Relaxed structures from a DFT study of a free-standing (001) film of 10 cation layers cut from rutile (P42/mnm) GeO2; 2×2 cell, with 8 H2O taken up on each face per 78 Å² cell

They can include metastable forms, forms that only their symmetry keeps from distorting, and reference structures, such as a clean host or a free molecule. Many lattices were held, and may come from another functional. Learned potentials proposed many of the starting structures, and made any amorphous part.

A film (40 Ge, 32 H and 96 O atoms), relaxed in r2SCAN+rVV10:
168
Lattice="8.8083 0 0 0 8.8083 0 0 0 30.4" pbc="T T F"
H 2.837 0.668 6.996
H 8.137 1.562 6.993
H 5.069 2.846 6.992
H 1.558 3.736 6.994
H 7.242 5.072 6.995
H 3.733 5.965 6.992
H 0.665 7.251 6.991
H 5.961 8.14 6.993
O 7.737 0.761 7.358
O 3.639 1.068 7.358
O 0.757 3.337 7.358
O 5.469 3.645 7.358
O 3.332 5.165 7.358
O 8.043 5.472 7.358
O 5.161 7.741 7.358
O 1.066 8.05 7.358
H 6.53 1.094 8.094
H 1.089 2.131 8.094
H 3.308 2.275 8.094
H 6.676 3.312 8.094
H 2.125 5.499 8.094
H 5.493 6.535 8.094
H 7.712 6.68 8.094
H 2.272 7.716 8.094
Ge 4.401 0.001 8.689
Ge 8.805 0.002 8.689
Ge 4.401 4.406 8.689
Ge 8.805 4.406 8.689
O 5.753 1.297 8.751
O 1.292 1.354 8.752
O 3.106 3.052 8.752
O 7.452 3.109 8.752
O 1.349 5.701 8.752
O 5.696 5.758 8.752
O 3.048 7.513 8.752
O 7.51 7.457 8.752
O 7.93 0.847 10.163
O 3.554 0.875 10.163
Ge 2.199 2.203 10.181
Ge 6.603 2.203 10.181
O 0.843 3.531 10.163
O 5.275 3.559 10.163
O 3.526 5.251 10.163
O 7.958 5.279 10.163
Ge 2.199 6.607 10.181
Ge 6.603 6.607 10.181
O 5.248 7.935 10.163
O 0.871 7.963 10.163
Ge 4.401 0.001 11.597
Ge 8.805 0.001 11.597
O 1.344 1.344 11.609
O 5.745 1.348 11.609
O 3.054 3.061 11.609
O 7.462 3.058 11.609
Ge 4.401 4.405 11.597
Ge 8.805 4.405 11.597
O 5.748 5.748 11.609
O 1.34 5.752 11.609
O 3.058 7.462 11.609
O 7.458 7.465 11.609
O 3.545 0.856 13.041
O 7.95 0.856 13.041
Ge 2.199 2.202 13.048
Ge 6.604 2.203 13.048
O 0.853 3.549 13.041
O 5.257 3.549 13.041
O 3.546 5.26 13.041
O 7.95 5.26 13.041
Ge 2.199 6.607 13.048
Ge 6.604 6.607 13.048
O 0.853 7.953 13.041
O 5.257 7.953 13.041
Ge 4.402 0 14.477
Ge 8.806 0 14.477
O 1.344 1.346 14.483
O 5.748 1.346 14.483
O 3.056 3.058 14.483
O 7.46 3.058 14.483
Ge 4.402 4.404 14.477
Ge 8.806 4.404 14.477
O 1.344 5.75 14.483
O 5.748 5.75 14.483
O 3.056 7.462 14.483
O 7.46 7.462 14.483
O 3.546 0.855 15.917
O 7.95 0.855 15.917
Ge 2.2 2.202 15.923
Ge 6.604 2.202 15.923
O 0.854 3.548 15.917
O 5.258 3.548 15.917
O 3.546 5.259 15.917
O 7.95 5.259 15.917
Ge 2.2 6.606 15.923
Ge 6.604 6.606 15.922
O 0.854 7.952 15.917
O 5.258 7.952 15.917
O 1.345 1.345 17.359
O 5.749 1.346 17.359
O 3.056 3.057 17.359
O 7.46 3.056 17.359
Ge 4.403 4.403 17.351
Ge 8.807 4.403 17.351
O 1.344 5.75 17.359
O 5.749 5.75 17.359
O 3.056 7.461 17.359
O 7.46 7.461 17.359
Ge 4.403 8.807 17.351
Ge 8.807 8.807 17.351
O 3.548 0.857 18.79
O 7.948 0.853 18.79
Ge 2.201 2.201 18.803
Ge 6.605 2.2 18.803
O 0.853 3.544 18.79
O 5.261 3.548 18.79
O 3.544 5.258 18.79
O 7.952 5.261 18.79
Ge 2.201 6.605 18.803
Ge 6.605 6.605 18.803
O 5.257 7.948 18.79
O 0.857 7.952 18.79
O 5.758 1.326 20.237
O 1.326 1.353 20.237
O 3.075 3.047 20.237
O 7.451 3.075 20.237
Ge 4.403 4.402 20.217
Ge 8.807 4.402 20.217
O 1.354 5.73 20.237
O 5.731 5.758 20.237
O 3.047 7.479 20.237
O 7.479 7.451 20.237
Ge 4.403 8.806 20.217
Ge 8.807 8.806 20.218
O 3.497 0.847 21.648
O 7.958 0.905 21.647
O 5.252 3.495 21.647
O 0.904 3.552 21.647
O 3.553 5.309 21.647
O 7.901 5.252 21.647
O 0.848 7.899 21.647
O 5.309 7.956 21.647
Ge 2.201 2.199 21.711
Ge 6.605 2.2 21.711
Ge 2.2 6.604 21.711
Ge 6.605 6.604 21.711
H 3.294 0.071 22.305
H 8.734 1.107 22.305
H 4.475 3.293 22.305
H 1.106 4.328 22.305
H 7.698 4.475 22.305
H 4.33 5.511 22.305
H 0.07 7.697 22.305
H 5.511 8.733 22.305
O 5.845 1.13 23.042
O 1.133 1.438 23.041
O 3.268 2.962 23.041
O 7.364 3.268 23.042
O 1.44 5.535 23.042
O 5.537 5.842 23.042
O 7.673 7.366 23.041
O 2.96 7.672 23.042
H 1.532 0.635 23.403
H 5.045 1.53 23.408
H 8.163 2.867 23.409
H 2.868 3.763 23.404
H 5.936 5.04 23.404
H 0.641 5.935 23.408
H 3.759 7.272 23.409
H 7.273 8.168 23.403

A film (40 Ge, 32 H and 96 O atoms), relaxed in r2SCAN+rVV10:
168
Lattice="8.8083 0 0 0 8.8083 0 0 0 30.8" pbc="T T F"
H 2.828 0.668 6.998
H 8.124 1.561 6.998
H 5.06 2.839 6.997
H 1.548 3.732 6.996
H 7.232 5.072 6.998
H 3.72 5.965 6.998
H 0.656 7.244 6.997
H 5.952 8.136 6.996
O 7.727 0.759 7.362
O 3.63 1.066 7.362
O 0.747 3.333 7.361
O 5.459 3.641 7.361
O 3.323 5.163 7.362
O 8.034 5.47 7.362
O 5.151 7.738 7.361
O 1.055 8.045 7.361
H 6.522 1.09 8.095
H 1.079 2.128 8.096
H 3.298 2.272 8.096
H 6.665 3.31 8.096
H 2.118 5.494 8.095
H 5.483 6.532 8.096
H 7.702 6.676 8.096
H 2.26 7.714 8.096
Ge 4.392 4.402 8.692
Ge 8.796 4.402 8.692
Ge 4.392 8.806 8.692
Ge 8.796 8.806 8.692
O 5.744 1.293 8.753
O 1.282 1.351 8.754
O 3.095 3.049 8.753
O 7.442 3.107 8.754
O 1.34 5.698 8.753
O 5.687 5.755 8.754
O 3.038 7.511 8.754
O 7.499 7.454 8.753
O 7.921 0.845 10.165
O 3.545 0.873 10.165
Ge 2.19 2.2 10.183
Ge 6.594 2.2 10.183
O 0.833 3.527 10.165
O 5.265 3.555 10.165
O 3.517 5.249 10.165
O 7.949 5.277 10.165
Ge 2.19 6.604 10.183
Ge 6.594 6.604 10.183
O 5.237 7.932 10.165
O 0.861 7.959 10.165
O 1.335 1.341 11.611
O 5.735 1.345 11.611
O 3.043 3.06 11.611
O 7.45 3.057 11.611
Ge 4.392 4.402 11.599
Ge 8.796 4.402 11.599
O 1.331 5.749 11.611
O 5.739 5.746 11.611
O 3.046 7.461 11.611
O 7.447 7.465 11.611
Ge 4.392 8.807 11.599
Ge 8.796 8.807 11.599
O 3.536 0.857 13.042
O 7.941 0.857 13.042
Ge 2.189 2.201 13.049
Ge 6.593 2.202 13.049
O 0.84 3.546 13.043
O 5.244 3.546 13.043
O 3.537 5.261 13.042
O 7.94 5.261 13.042
Ge 2.189 6.606 13.049
Ge 6.593 6.606 13.049
O 0.84 7.95 13.043
O 5.245 7.951 13.043
Ge 4.39 0 14.479
Ge 8.794 0 14.479
O 1.335 1.343 14.484
O 5.74 1.343 14.484
O 3.04 3.062 14.484
O 7.444 3.062 14.484
Ge 4.39 4.405 14.479
Ge 8.794 4.405 14.479
O 1.335 5.748 14.484
O 5.74 5.748 14.484
O 3.04 7.466 14.484
O 7.444 7.466 14.484
O 3.54 0.864 15.918
O 7.945 0.864 15.918
Ge 2.188 2.204 15.923
Ge 6.592 2.204 15.923
O 0.834 3.543 15.917
O 5.239 3.543 15.917
O 3.54 5.268 15.918
O 7.945 5.268 15.918
Ge 2.188 6.608 15.923
Ge 6.592 6.608 15.923
O 0.834 7.947 15.917
O 5.239 7.947 15.917
Ge 4.389 0.002 17.351
Ge 8.794 0.002 17.351
O 1.345 1.335 17.36
O 5.749 1.335 17.36
O 3.029 3.074 17.358
O 7.433 3.074 17.358
Ge 4.389 4.406 17.351
Ge 8.794 4.406 17.351
O 1.345 5.74 17.36
O 5.749 5.74 17.36
O 3.029 7.478 17.358
O 7.433 7.478 17.358
O 3.56 0.887 18.791
O 7.964 0.887 18.791
Ge 2.187 2.207 18.803
Ge 6.591 2.207 18.803
O 0.814 3.524 18.789
O 5.218 3.524 18.789
O 3.56 5.291 18.791
O 7.964 5.291 18.791
Ge 2.187 6.611 18.803
Ge 6.591 6.611 18.803
O 0.814 7.929 18.789
O 5.218 7.929 18.789
Ge 4.388 0.003 20.216
Ge 8.792 0.003 20.216
O 1.381 1.292 20.242
O 5.785 1.292 20.242
O 2.993 3.118 20.231
O 7.397 3.118 20.231
Ge 4.388 4.407 20.216
Ge 8.792 4.407 20.216
O 1.381 5.696 20.242
O 5.785 5.696 20.242
O 2.992 7.522 20.231
O 7.397 7.522 20.231
O 3.565 0.936 21.645
O 7.969 0.936 21.645
O 0.804 3.48 21.629
O 5.209 3.48 21.629
O 3.565 5.34 21.645
O 7.969 5.34 21.645
O 0.804 7.884 21.629
O 5.208 7.884 21.629
Ge 2.188 2.203 21.705
Ge 6.592 2.203 21.705
Ge 2.188 6.608 21.705
Ge 6.592 6.608 21.705
H 4.303 1.099 22.333
H 8.708 1.099 22.333
H 0.066 3.326 22.314
H 4.47 3.326 22.314
H 4.303 5.503 22.333
H 8.708 5.503 22.333
H 0.066 7.73 22.314
H 4.47 7.73 22.314
O 1.252 1.256 23.02
O 5.657 1.256 23.02
O 3.114 3.087 23.042
O 7.518 3.087 23.042
O 1.252 5.661 23.02
O 5.656 5.661 23.02
O 3.114 7.491 23.042
O 7.518 7.491 23.042
H 2.71 3.964 23.131
H 7.114 3.964 23.131
H 2.71 8.369 23.131
H 7.114 8.368 23.131
H 1.277 1.817 23.804
H 5.681 1.817 23.804
H 1.277 6.221 23.804
H 5.681 6.221 23.804

A film (40 Ge, 32 H and 96 O atoms), relaxed in r2SCAN+rVV10:
168
Lattice="8.8083 0 0 0 8.8083 0 0 0 31.2" pbc="T T F"
H 4.065 5.395 7.008
H 0.344 7.809 7.008
H 8.123 1.596 7.423
H 5.095 2.8 7.424
H 7.179 5.04 7.443
H 6.039 8.165 7.444
H 2.778 0.582 7.514
H 1.631 3.814 7.515
O 7.762 0.752 7.728
O 5.455 3.644 7.728
O 3.608 1.016 7.763
O 0.801 3.381 7.763
O 3.464 5.331 7.758
O 7.994 5.45 7.759
O 5.223 7.755 7.759
O 0.945 7.874 7.759
H 1.153 6.476 8.441
H 3.256 6.729 8.442
H 6.526 1.085 8.494
H 1.088 2.16 8.473
H 3.32 2.237 8.473
H 6.691 3.312 8.494
H 5.516 6.517 8.501
H 7.701 6.689 8.501
O 5.753 1.305 9.134
O 1.284 1.366 9.123
O 3.125 3.031 9.123
O 7.464 3.091 9.134
Ge 4.391 4.405 9.08
Ge 8.799 4.414 9.078
O 1.295 5.756 9.144
O 3.113 7.449 9.144
Ge 0.018 8.8 9.08
Ge 4.418 8.791 9.079
O 5.701 5.753 9.172
O 7.516 7.452 9.172
O 3.536 0.834 10.54
O 7.934 0.841 10.55
O 0.872 3.563 10.54
O 5.282 3.556 10.55
O 3.499 5.217 10.547
O 0.909 7.989 10.547
Ge 2.204 2.199 10.557
Ge 6.608 2.199 10.574
O 7.929 5.249 10.57
Ge 2.204 6.603 10.568
Ge 6.608 6.603 10.586
O 5.288 7.956 10.57
Ge 0.004 0.001 11.985
O 1.34 1.355 11.991
O 5.741 1.353 11.999
O 3.068 3.042 11.991
O 7.476 3.045 11.999
Ge 0.001 4.404 11.986
Ge 4.404 4.396 11.985
O 1.335 5.761 11.996
O 5.737 5.753 12.007
O 3.073 7.445 11.996
O 7.479 7.453 12.007
Ge 4.408 8.802 11.986
O 3.546 0.848 13.427
O 7.953 0.852 13.43
Ge 2.204 2.199 13.433
Ge 6.608 2.199 13.438
O 5.263 3.546 13.43
O 0.862 3.551 13.427
O 3.543 5.249 13.428
O 7.95 5.253 13.433
Ge 2.204 6.604 13.436
Ge 6.608 6.603 13.442
O 0.865 7.958 13.428
O 5.266 7.954 13.433
O 1.348 1.344 14.87
O 5.753 1.343 14.872
O 3.058 3.055 14.869
O 7.462 3.056 14.872
Ge 0.001 4.402 14.866
Ge 4.404 4.401 14.865
O 1.348 5.748 14.871
O 5.752 5.747 14.874
O 3.059 7.459 14.871
O 7.464 7.46 14.874
Ge 0.002 8.806 14.865
Ge 4.405 8.805 14.866
O 3.555 0.859 16.305
O 7.96 0.86 16.305
Ge 2.203 2.2 16.309
Ge 6.607 2.2 16.312
O 0.852 3.541 16.305
O 5.255 3.54 16.305
O 3.554 5.262 16.305
O 7.959 5.263 16.306
Ge 2.203 6.604 16.311
Ge 6.607 6.604 16.313
O 0.852 7.946 16.305
O 5.255 7.945 16.306
O 1.36 1.332 17.747
O 5.764 1.331 17.748
O 3.045 3.068 17.745
O 7.449 3.069 17.746
Ge 0 4.402 17.739
Ge 4.404 4.402 17.739
O 1.36 5.736 17.748
O 5.764 5.735 17.749
O 3.045 7.473 17.746
O 7.45 7.473 17.747
Ge 0.001 8.806 17.739
Ge 4.404 8.806 17.74
O 3.575 0.882 19.179
O 7.979 0.882 19.179
Ge 2.202 2.201 19.19
Ge 6.606 2.202 19.191
O 0.83 3.519 19.177
O 5.234 3.519 19.177
O 3.575 5.286 19.179
O 7.979 5.286 19.179
Ge 2.202 6.606 19.191
Ge 6.606 6.606 19.192
O 0.83 7.924 19.177
O 5.234 7.924 19.177
O 1.396 1.286 20.629
O 5.8 1.286 20.629
O 3.008 3.112 20.618
O 7.412 3.112 20.619
Ge 4.403 4.402 20.604
Ge 8.807 4.402 20.604
O 1.396 5.69 20.629
O 5.8 5.69 20.629
O 3.008 7.516 20.619
O 7.412 7.516 20.619
Ge 4.403 8.806 20.604
Ge 8.807 8.806 20.604
O 3.581 0.93 22.032
O 7.985 0.93 22.032
O 0.819 3.473 22.017
O 5.224 3.473 22.017
O 3.581 5.334 22.032
O 7.985 5.334 22.032
O 0.82 7.878 22.017
O 5.224 7.878 22.017
Ge 2.203 2.197 22.092
Ge 6.607 2.197 22.092
Ge 2.203 6.601 22.092
Ge 6.607 6.601 22.092
H 4.319 1.093 22.721
H 8.723 1.093 22.721
H 0.081 3.319 22.701
H 4.485 3.319 22.702
H 4.319 5.497 22.721
H 8.723 5.497 22.721
H 0.081 7.724 22.701
H 4.485 7.724 22.702
O 1.268 1.249 23.407
O 5.672 1.249 23.408
O 3.129 3.079 23.43
O 7.534 3.08 23.43
O 1.268 5.654 23.408
O 5.672 5.654 23.408
O 3.13 7.484 23.43
O 7.534 7.484 23.429
H 2.726 3.958 23.519
H 7.131 3.958 23.519
H 2.726 8.362 23.519
H 7.131 8.362 23.519
H 1.296 1.809 24.192
H 5.7 1.809 24.192
H 1.296 6.213 24.192
H 5.7 6.213 24.192

A film (40 Ge, 32 H and 96 O atoms), relaxed in r2SCAN+rVV10:
168
Lattice="8.8083 0 0 0 8.8083 0 0 0 31.2" pbc="T T F"
H 0.393 3.498 6.998
H 4.797 3.497 6.998
H 0.392 7.902 6.998
H 4.797 7.901 6.999
H 2.65 0.531 7.67
H 7.054 0.532 7.671
H 2.65 4.935 7.671
H 7.054 4.935 7.67
O 3.529 0.933 7.76
O 7.933 0.934 7.76
O 0.954 3.474 7.782
O 5.357 3.474 7.782
O 3.528 5.338 7.76
O 7.933 5.337 7.76
O 0.953 7.879 7.782
O 5.358 7.878 7.782
H 1.11 2.123 8.469
H 5.515 2.122 8.469
H 3.288 2.288 8.488
H 7.693 2.287 8.488
H 1.11 6.526 8.469
H 5.514 6.527 8.469
H 3.288 6.691 8.488
H 7.693 6.692 8.488
Ge 0.006 0.005 9.097
Ge 4.41 0.005 9.097
Ge 0.006 4.41 9.097
Ge 4.41 4.41 9.097
O 1.274 1.383 9.156
O 5.678 1.383 9.156
O 3.134 3.026 9.172
O 7.538 3.026 9.172
O 1.274 5.787 9.156
O 5.678 5.787 9.156
O 3.134 7.43 9.172
O 7.538 7.43 9.172
O 3.495 0.81 10.57
O 7.9 0.81 10.57
Ge 2.206 2.205 10.584
Ge 6.61 2.205 10.584
O 0.917 3.602 10.56
O 5.321 3.602 10.56
O 3.495 5.214 10.57
O 7.899 5.214 10.57
Ge 2.206 6.609 10.584
Ge 6.61 6.609 10.584
O 0.917 8.006 10.56
O 5.321 8.006 10.56
Ge 0.001 0.003 11.998
Ge 4.406 0.003 11.998
O 1.321 1.376 12.01
O 5.726 1.376 12.01
O 3.087 3.036 12.012
O 7.491 3.036 12.012
Ge 0.002 4.407 11.998
Ge 4.406 4.408 11.998
O 1.321 5.78 12.01
O 5.726 5.78 12.01
O 3.087 7.44 12.012
O 7.491 7.44 12.012
O 3.539 0.847 13.443
O 7.943 0.847 13.443
Ge 2.205 2.205 13.45
Ge 6.609 2.205 13.449
O 0.871 3.564 13.441
O 5.275 3.564 13.441
O 3.539 5.251 13.443
O 7.943 5.251 13.443
Ge 2.205 6.609 13.45
Ge 6.609 6.609 13.449
O 0.871 7.968 13.441
O 5.275 7.968 13.441
Ge 0.003 0.003 14.878
Ge 4.407 0.003 14.878
O 1.345 1.353 14.883
O 5.75 1.353 14.883
O 3.064 3.057 14.884
O 7.468 3.057 14.884
Ge 0.003 4.407 14.878
Ge 4.407 4.407 14.878
O 1.345 5.757 14.883
O 5.75 5.757 14.883
O 3.064 7.462 14.884
O 7.468 7.462 14.884
O 3.555 0.862 16.317
O 7.959 0.862 16.317
Ge 2.205 2.204 16.322
Ge 6.609 2.204 16.322
O 0.856 3.547 16.317
O 5.26 3.547 16.317
O 3.555 5.266 16.317
O 7.959 5.266 16.317
Ge 2.205 6.608 16.322
Ge 6.609 6.608 16.322
O 0.856 7.952 16.317
O 5.26 7.952 16.317
Ge 0.004 0.002 17.751
Ge 4.408 0.002 17.751
O 1.362 1.337 17.757
O 5.766 1.337 17.757
O 3.049 3.072 17.759
O 7.453 3.072 17.759
Ge 0.004 4.407 17.751
Ge 4.408 4.407 17.751
O 1.362 5.741 17.757
O 5.766 5.741 17.757
O 3.049 7.476 17.759
O 7.453 7.476 17.759
O 3.578 0.884 19.188
O 7.982 0.884 19.188
Ge 2.206 2.203 19.201
Ge 6.61 2.203 19.201
O 0.834 3.523 19.19
O 5.238 3.523 19.19
O 3.578 5.288 19.188
O 7.982 5.288 19.188
Ge 2.206 6.607 19.201
Ge 6.61 6.607 19.201
O 0.834 7.927 19.19
O 5.238 7.927 19.19
Ge 0.005 0.003 20.615
Ge 4.409 0.003 20.615
O 1.4 1.293 20.63
O 5.804 1.293 20.63
O 3.012 3.118 20.64
O 7.416 3.118 20.64
Ge 0.005 4.407 20.615
Ge 4.409 4.407 20.615
O 1.4 5.697 20.63
O 5.804 5.697 20.63
O 3.012 7.522 20.64
O 7.416 7.522 20.64
O 3.589 0.931 22.028
O 7.993 0.931 22.028
O 0.828 3.475 22.043
O 5.232 3.475 22.043
O 3.589 5.335 22.028
O 7.993 5.335 22.028
O 0.828 7.88 22.043
O 5.232 7.88 22.043
Ge 2.205 2.208 22.103
Ge 6.609 2.208 22.103
Ge 2.205 6.612 22.103
Ge 6.609 6.612 22.103
H 4.327 1.085 22.712
H 8.732 1.085 22.712
H 0.089 3.312 22.732
H 4.493 3.312 22.732
H 4.327 5.489 22.712
H 8.732 5.489 22.712
H 0.089 7.716 22.732
H 4.493 7.716 22.732
O 1.278 1.326 23.44
O 5.682 1.326 23.44
O 3.141 3.155 23.418
O 7.545 3.155 23.418
O 1.278 5.73 23.44
O 5.682 5.73 23.44
O 3.141 7.559 23.418
O 7.545 7.559 23.418
H 1.681 0.448 23.53
H 6.086 0.448 23.531
H 1.682 4.852 23.531
H 6.086 4.852 23.53
H 3.118 2.594 24.202
H 7.522 2.594 24.202
H 3.118 6.999 24.202
H 7.522 6.999 24.202

A film (40 Ge, 32 H and 96 O atoms), relaxed in r2SCAN+rVV10:
168
Lattice="8.8083 0 0 0 8.8083 0 0 0 31.2" pbc="T T F"
H 3.965 5.16 6.985
H 8.369 5.16 6.985
H 0.443 8.054 6.984
H 4.848 8.055 6.984
H 2.633 0.523 7.712
H 7.037 0.523 7.713
H 1.775 3.884 7.712
H 6.179 3.884 7.713
O 3.515 0.923 7.781
O 7.919 0.922 7.781
O 0.893 3.483 7.781
O 5.298 3.483 7.781
O 3.449 5.313 7.784
O 7.853 5.313 7.784
O 0.959 7.901 7.784
O 5.363 7.901 7.784
H 1.096 2.154 8.489
H 5.5 2.154 8.489
H 3.312 2.252 8.489
H 7.716 2.252 8.489
H 1.134 6.485 8.476
H 5.538 6.485 8.476
H 3.274 6.728 8.476
H 7.678 6.728 8.477
Ge 0.013 0.006 9.111
Ge 4.417 0.006 9.111
Ge 4.395 4.399 9.111
Ge 8.799 4.399 9.111
O 1.263 1.399 9.169
O 5.668 1.399 9.169
O 3.145 3.006 9.169
O 7.549 3.006 9.169
O 1.271 5.783 9.186
O 5.675 5.783 9.186
O 3.137 7.431 9.186
O 7.541 7.431 9.186
O 3.492 0.807 10.584
O 7.897 0.806 10.584
Ge 2.204 2.203 10.596
Ge 6.608 2.203 10.596
O 0.916 3.599 10.584
O 5.32 3.599 10.584
O 3.488 5.204 10.572
O 7.892 5.204 10.572
Ge 2.204 6.607 10.596
Ge 6.608 6.607 10.596
O 0.92 8.01 10.572
O 5.324 8.01 10.572
Ge 0.001 0.003 12.011
Ge 4.405 0.003 12.011
O 1.321 1.373 12.024
O 5.725 1.373 12.024
O 3.087 3.033 12.024
O 7.491 3.033 12.024
Ge 0.003 4.403 12.011
Ge 4.407 4.403 12.011
O 1.318 5.781 12.022
O 5.722 5.781 12.022
O 3.09 7.434 12.022
O 7.494 7.434 12.022
O 3.537 0.844 13.455
O 7.941 0.844 13.455
Ge 2.203 2.203 13.462
Ge 6.608 2.203 13.462
O 0.87 3.563 13.456
O 5.274 3.563 13.456
O 3.537 5.248 13.453
O 7.941 5.248 13.453
Ge 2.204 6.607 13.461
Ge 6.608 6.607 13.461
O 0.87 7.967 13.453
O 5.274 7.967 13.453
Ge 0.001 0.002 14.89
Ge 4.406 0.002 14.89
O 1.344 1.352 14.896
O 5.748 1.352 14.896
O 3.063 3.056 14.896
O 7.467 3.056 14.896
Ge 0.001 4.406 14.89
Ge 4.405 4.406 14.89
O 1.343 5.756 14.895
O 5.748 5.756 14.895
O 3.063 7.46 14.895
O 7.467 7.46 14.895
O 3.552 0.861 16.329
O 7.956 0.861 16.329
Ge 2.203 2.204 16.335
Ge 6.607 2.204 16.335
O 0.854 3.548 16.33
O 5.258 3.548 16.33
O 3.552 5.265 16.329
O 7.956 5.265 16.329
Ge 2.203 6.608 16.335
Ge 6.607 6.608 16.335
O 0.854 7.951 16.329
O 5.258 7.951 16.329
Ge 0.001 0.003 17.763
Ge 4.405 0.003 17.763
O 1.359 1.337 17.77
O 5.763 1.337 17.77
O 3.047 3.072 17.772
O 7.451 3.072 17.772
Ge 0.001 4.407 17.763
Ge 4.405 4.407 17.763
O 1.359 5.742 17.77
O 5.763 5.742 17.77
O 3.047 7.476 17.772
O 7.451 7.476 17.772
O 3.574 0.885 19.2
O 7.978 0.885 19.2
Ge 2.203 2.204 19.215
Ge 6.607 2.204 19.215
O 0.831 3.524 19.203
O 5.235 3.524 19.203
O 3.574 5.289 19.2
O 7.978 5.289 19.2
Ge 2.203 6.608 19.214
Ge 6.607 6.608 19.214
O 0.831 7.928 19.203
O 5.235 7.928 19.203
Ge 0.001 0.004 20.628
Ge 4.405 0.004 20.628
O 1.396 1.294 20.643
O 5.8 1.294 20.643
Ge 0.001 4.408 20.628
Ge 4.405 4.408 20.628
O 1.395 5.698 20.642
O 5.8 5.698 20.642
O 3.009 3.118 20.653
O 7.413 3.118 20.653
O 3.009 7.522 20.653
O 7.413 7.522 20.653
O 3.583 0.931 22.04
O 7.988 0.931 22.04
O 3.584 5.335 22.04
O 7.988 5.335 22.04
Ge 2.2 2.208 22.117
Ge 6.605 2.208 22.117
O 0.824 3.477 22.056
O 5.228 3.477 22.056
Ge 2.2 6.612 22.117
Ge 6.605 6.612 22.117
O 0.824 7.881 22.056
O 5.228 7.881 22.056
H 4.321 1.086 22.725
H 8.725 1.086 22.725
H 0.085 3.313 22.744
H 4.489 3.313 22.744
H 4.321 5.49 22.725
H 8.725 5.49 22.725
H 0.085 7.717 22.744
H 4.489 7.717 22.744
O 3.136 3.155 23.432
O 7.541 3.155 23.432
O 3.137 7.559 23.431
O 7.541 7.559 23.431
H 1.676 0.449 23.544
H 6.08 0.448 23.544
O 1.273 1.327 23.455
O 5.678 1.327 23.455
H 1.676 4.853 23.544
H 6.08 4.853 23.544
O 1.273 5.731 23.455
O 5.678 5.731 23.455
H 3.111 2.595 24.216
H 7.515 2.595 24.216
H 3.111 6.999 24.215
H 7.515 6.999 24.215
